Simulation summary

Calculations on CuLa2Rh [Amm2] with r2SCAN meta-GGA yield a L* of 78, an a* coordinate in CIELAB color space of 2, a b* of 3 and a CIE 1976 a,b chroma of 4.

With r2SCAN meta-GGA, we obtain for Mg3Ir2In2 [R-3m] a L* of 80, an a* coordinate in CIELAB color space of -1, a b* of 7 and a CIE 1976 a,b chroma of 7.